Calculated properties

We ran WC on tetragonal Co1 Ge2 Ni1 in P4/mmm, #123 (lattice fixed to that of CoNiSi2) and found that its average DOS within approximately ±0.2 eV of the Fermi level is 0.584 states/eV per atom and its mean Fermi speed is 4.319 10⁵ m/s. We ran TPSS on trigonal C1 Ta1 V1 in P3m1, #156 and found that its average DOS within approximately ±0.2 eV of the Fermi level is 0.363 states/eV per atom and its mean Fermi speed is 2.686 10⁵ m/s. We ran DFT-PBEsol on CsCl-type LiAg in Pm-3m and found that its average DOS within approximately ±0.2 eV of the Fermi level is 0.293 states/eV per atom, its ħω_p (directional average) is 7.678 eV and its orientationally averaged ρλ figure of merit is 9.388 10⁻¹⁶ Ω m². We ran DFT-PBE on rhombohedral Al3 S2 in R32, #155 and found that its average DOS within approximately ±0.2 eV of the Fermi level is 0.371 states/eV per atom. We ran DFT-PBE on CsCl-type LiMg and found that its average DOS within approximately ±0.2 eV of the Fermi level is 0.413 states/eV per atom, its ħω_p (directional average) is 7.031 eV and its orientationally averaged ρλ figure of merit is 9.832 10⁻¹⁶ Ω m². When B2 YZn in Pm-3m, #221 ((001) in-plane biaxial strain of +1%) is calculated with DFT-PBE, the average DOS within approximately ±0.2 eV of the Fermi level is 1.127 states/eV per atom, the mean Fermi speed is 2.937 10⁵ m/s, the strain energy E_s is 1.288 meV atom⁻¹ and the average in-plane stress (tensile positive) is 0.929 GPa. When WC-type niobium nitride ((11-20) in-plane biaxial strain of +2%, no out-of-plane cell relaxation) is calculated with LDA (VWN), the average DOS within approximately ±0.2 eV of the Fermi level is 0.112 states/eV per atom. We ran DFT (r2SCAN) on cubic Hf1 Mo2 in Fd-3m, #227 and found that its average DOS within approximately ±0.2 eV of the Fermi level is 0.485 states/eV per atom.